According to LAK on r²SCAN geometries, a Zn atom (with a share of the trapped electrons; neighbours O at 1.93, 1.95 and 2.13 Å; nearest metal In at 2.64 Å; 1.68 Å from the defect) at an O vacancy (charge 0; the missing O was bonded to 3 In and 1 Zn; nearest metals Zn at 1.7 Å, In at 2.1 Å, In at 2.1 Å, In at 2.6 Å and In at 3.5 Å) in amorphous 2:1:1 indium-gallium-zinc oxide (remark: such values missed their lab check; a learned potential made the glass) has a QCC C_Q for Zn-67 of 19.3 MHz and an EFG tensor asymmetry of 0.18. According to r2SCAN, a Zn atom (bonded to 4 O; 2.55 Å from the defect) at an O vacancy holding two H (charge +2; as one H on metal and a hydroxyl; the missing O was bonded to 2 In, 1 Ga and 1 Zn; nearest metals Ga at 1.7 Å, Zn at 2.2 Å, In at 2.3 Å, In at 2.3 Å and In at 3.7 Å) in amorphous phase of InGaZnO4 (270 K/ps quench) (remark: such values missed their lab check; a learned potential made the glass) has a QCC C_Q for Zn-67 of -36.5 MHz and an EFG tensor asymmetry of 0.83. At the LAK on r²SCAN geometries level, a Zn atom (bonded to 4 O at 1.87 to 2.13 Å) in amorphous 1:3:2 indium-gallium-zinc oxide (defect-free, melt-quenched sample 3) (remark: such values missed their lab check; a learned potential made the glass) shows a QCC C_Q for Zn-67 of 29.6 MHz. At the HSE06 on r²SCAN geometries level, a Zn atom (bonded to 4 O; 3.75 Å from the defect) at interstitial H (charge +1; as a hydroxyl; nearest metals Ga at 2.4 Å, Zn at 2.6 Å, In at 2.6 Å, Ga at 3.1 Å and Ga at 3.5 Å) in amorphous In-Ga-Zn oxide (In:Ga:Zn = 1:1:4) (remark: such values missed their lab check; a learned potential made the glass) shows a QCC C_Q for Zn-67 of -20.8 MHz. According to LAK on r²SCAN geometries, a Zn atom (bonded to 4 O; 2.48 Å from the defect) at interstitial H (charge -1; as a hydroxyl; nearest metals Zn at 2.5 Å, Ga at 2.6 Å, Zn at 2.6 Å, Zn at 2.6 Å and In at 2.7 Å) in amorphous 3:1:2 indium-gallium-zinc oxide (remark: such values missed their lab check; a learned potential made the glass; it may ionize in a larger cell; metals trap two of the electrons, and in HSE06 such forms are almost never as stable as charge +1; includes a lasting rearrangement of the glass) has a QCC C_Q for Zn-67 of -25.8 MHz. According to r2SCAN, a Zn atom (bonded to 4 O; 2.05 Å from the defect) at an O vacancy (charge +2; the missing O was bonded to 2 In and 2 Zn; nearest metals Zn at 2.1 Å, In at 2.3 Å, In at 2.5 Å, Zn at 3.0 Å and Zn at 3.1 Å) in non-crystalline In-Zn oxide of metal composition In:Zn = 1:1 (remark: such values missed their lab check; a learned potential made the glass) has a QCC C_Q for Zn-67 of -17.2 MHz and an EFG tensor asymmetry of 0.51. At the r2SCAN level, a Zn atom (bonded to 4 O; 3.37 Å from the defect) at interstitial H (charge +1; as a hydroxyl; nearest metals Zn at 2.4 Å, Zn at 2.5 Å, In at 2.5 Å, Zn at 2.5 Å and Ga at 2.6 Å) in amorphous 5:1:6 indium-gallium-zinc oxide (remark: such values missed their lab check; a learned potential made the glass) shows a QCC C_Q for Zn-67 of 13.7 MHz and an EFG tensor asymmetry of 0.71. At the LAK on r²SCAN geometries level, a Zn atom (bonded to 4 O at 1.92 to 2.13 Å) (the higher in coupling of 2 such) in amorphous In-Ga-Zn oxide (In:Ga:Zn = 2:1:3) (defect-free, quenched sample 2) (remark: such values missed their lab check; a learned potential made the glass) shows a QCC C_Q for Zn-67 of 22.6 MHz.